Calculated properties

When a Br atom (bonded to H, and to Ir of the surface; donating an H bond to O) of intact adsorbed HBr on Ir(111)-(2×2) with 0.25 ML of O in fcc sites (coverage 0.98 per nm²) is calculated with PBEsol ΔSCF on r2SCAN+rVV10 geometries (remark: at best metastable, as a reacted form is lower), the core-level Br 3d5/2 binding energy (from the Fermi level, calibrated to one measured line) is 70.20 eV.
When a Br atom (bonded to 3 Cu of the surface; one of 2 alike) of reacted Br2 (split into 2 × Br (on Cu)) on bare Cu(111) surface (coverage 1.14 per nm²) is calculated with RPBE ΔSCF on r2SCAN+rVV10 geometries (remark: other products may be lower), the core-level Br 3d5/2 binding energy (from the Fermi level, calibrated to one measured line) is 68.82 eV.